Calculations on an O atom (bonded to 3 In and 1 Zn at 2.06 to 2.39 Å) in amorphous In-Ga-Zn-O (In:Ga:Zn = 4:1:1) (defect-free quenched configuration #2) with LAK on r2SCAN geometries (remark: such values missed their lab check; a learned potential made the glass) yield a ¹⁷O NMR quadrupolar coupling parameter C_Q of 2.81 MHz.
Calculations on an isolated Mo adatom on Ru(0001) under 3% biaxial tensile strain with PBEsol (remark: not checked against measurements) yield an adatom migration barrier for hopping in the most favourable direction of 0.536 eV.
With ωB97M-V/SMD//B3LYP-D4 with no outer waters, we obtain for the reaction of [Mn(H₂O)₆]²⁺ with C₃H₄N₂ in water to give [Mn(C₃H₄N₂)(H₂O)₅]²⁺ and H₂O (ligand, in any protonation state: pyrazole) (remark: this method missed its lab check; the method's mean absolute error on like measurements is 8.1 log units) a log stability constant (log₁₀ K) at 25 °C of 1.3 and a standard reaction free energy ΔG° at 25 °C of -7.4 kJ/mol.
Calculations on MoCl5 adsorbed on amorphous TiO2 with 4.1 OH per nm² (1.46 nm² cell) with transition-state theory on rev-vdW-DF2//r2SCAN+rVV10 (remark: not checked against measurements; includes a surface proton's move; one patch of a glass that a learned potential made) yield an E_a(molecular desorption, 250 °C) in the Arrhenius rate law of 1.09 eV, a base-10 logarithm of the rate constant for desorption of the intact molecule in s⁻¹ at 150 °C of 5.3, a base-10 logarithm of the rate constant for desorption of the intact molecule in s⁻¹ at 250 °C of 7.8, a base-10 logarithm of the rate constant for desorption of the intact molecule in s⁻¹ at 350 °C of 9.5 and a base-10 logarithm of the rate constant for desorption of the intact molecule in s⁻¹ at 450 °C of 10.6.
Calculations on the dissociation of adsorbed Al(C₂H₅)₃ into adsorbed Al(C₂H₅)₂ and C₂H₅ on Al-terminated θ-CuAl₂(001) with 1.1 preadsorbed acetylacetonate ligands per nm² (1.83 nm² cell, acac: acetylacetonate) with harmonic transition-state theory on RPBE//rev-vdW-DF2 (remark: the surface itself rearranges; it may split as it lands; may be too fast, as any rise to the separated fragments isn't counted) yield a log10 of the forward rate constant in s⁻¹ at 200 °C of 10.1, a log10 of the forward rate constant in s⁻¹ at 300 °C of 10.6 and a log10 of the forward rate constant in s⁻¹ at 400 °C of 11.0.
Calculations on Cr_{C} in C (Fd-3m) (charge q = 0, 2S = 2) with PBEsol (remark: from a small supercell, whose images affect the defect strongly) yield a Cr self-force constant (same in all directions) of 36.4 eV/Å².
Calculations on Ni_{Si} in 4H-SiC (P6₃mc) (4H polytype, charge -1, spin 3/2, on the hexagonal site of Si, about C3v symmetry, nucleus: C with 3 Si at 1.84 to 1.85 Å and 1 Ni at 1.99 Å, 1.99 Å from the atom with the most spin) with DD-PBE0 on HSE06 geometries yield a ¹³C Fermi contact term a of 16.4 MHz, a b(¹³C) (where A∥ = a + 2b) of 5.46 MHz and an atomic spin population (Voronoi partitioning) of 0.196 electrons.
Calculations on gaseous SiF3(OEt) (name: ethoxytrifluorosilane) with B2GP-PLYP-D3(BJ)//ωB97X-D3(BJ) (remark: not checked against measurements; the ion is at best metastable) yield a vertical photodetachment energy of the anion of 1.68 eV.